| compound | space group | case | theory | remark | result |
|---|---|---|---|---|---|
| Hf1 N2 Y1(11-20) surface | R-3m | slab thickness = 9.8 Å | DFT (r2SCAN) | - | workfunction 2.8 eV |
| CaInClBr2 | Cmcm | (110) surface, 12.2 Å film | SOGGA | - | ionization potential 5.8 eV |
| Au1 Cl4 K5(010) surface | C2/m | slab thickness = 6.7 Å | DFT (PBEsol) | - | CBM depth below vacuum 1.6 eV |
| Al1 Ge2 O7 Y1 | C2 | - | hybrid DFT (HSE06) | - | lattice constant a 6.592 angstrom; cell length b 8.425 angstrom; lattice parameter c 4.750 angstrom |
| Cu1 K1 S1 | P6_3/mmc | neutral copper on the sulfur site (CuS), 24-atom supercell | vdW-DF2 | doubtful | total magnetization of the cell 0.077 Bohr magnetons; highest spin magnetic moment among all atomic sites 0.009 Bohr magnetons |
| SrHgO2 | R-3m | Bi substituting for Hg, 1 in 7 | hybrid DFT (HSE06) | - | theoretical largest energy gap near the Fermi level 1.678 eV; theoretical E_gap (HOMO-LUMO) 1.258 eV; total magnetization of the cell 1 Bohr magnetons; highest spin magnetic moment among all atomic sites 0.302 Bohr magnetons |
| CaLa3Pt2 | Pmc21 | (110) surface, 8.6 Å film | DFT (PBEsol) | - | average distance from each atom to its closest neighbor 2.866 angstrom; distance between the top and bottom atomic planes of the slab 7.511 angstrom; minimum distance between any two atoms 2.820 angstrom |
| Br3 Cs4 H1 | Cmmm | tellurium at the bromine position (TeBr) (site 1 of 2), x_Te = 5.56% | hybrid DFT (HSE06) | - | lattice constant a 10.25 angstrom; cell length b 14.41 angstrom; lattice parameter c 5.061 angstrom; average bond length at the dopant site (6 nearest neighbors) 3.893 angstrom; per-atom volume change ΔV/V0 0.669 % |
| Al3 Pt2 Ru2 Ti1(110) surface | P4mm | slab thickness = 10.9 Å | DFT (r2SCAN) | - | average distance from each atom to its closest neighbor 2.542 angstrom; distance between the top and bottom atomic planes of the slab 8.984 angstrom; minimum distance between any two atoms 2.389 angstrom |
| Co1 Cu3 Ni3 | Cm | - | PBEsol+DMFT | - | maximum dynamically screened moment of a d shell in the paramagnetic state 0.940 Bohr magnetons; highest instantaneous on-site magnetic moment of the d electrons 1.641 Bohr magnetons; mass enhancement factor 2.262 |
| Cu3ScAl2SiSe8 | P-4 | - | DFT (r2SCAN) | - | formation energy from the elements -0.8 eV atom⁻¹ |
| As5 Ga4 In2 P1 | Cm | neutral arsenic vacancy defect (VAs) (site 3 of 5), 36-atom supercell | DFT (PBEsol) | doubtful | total magnetization of the cell 0.209 Bohr magnetons; highest spin magnetic moment among all atomic sites 0.014 Bohr magnetons |